{"compound": "tetragonal TiTe4", "space_group": "P4/mcc", "method": "PET-OMAD-S (machine-learned potential)", "remark": "without LO-TO splitting", "highest Γ-point phonon frequency [cm⁻¹]": 272}
{"compound": "rhombohedral MgSc2HfO6", "space_group": "R-3", "method": "DFT (PBEsol)", "remark": "without LO-TO splitting", "highest Γ-point phonon frequency [cm⁻¹]": 651}
{"compound": "orthorhombic Na2ZnO2", "space_group": "Ibam", "method": "r2SCAN meta-GGA", "remark": "without LO-TO splitting", "highest Γ-point phonon frequency [cm⁻¹]": 524}
{"compound": "monoclinic Cu3Au2Sn", "space_group": "C2/m", "system": "-2% biaxial strain in the (010) plane", "method": "DFT (PBEsol)", "remark": "without LO-TO splitting", "highest Γ-point phonon frequency [cm⁻¹]": 193}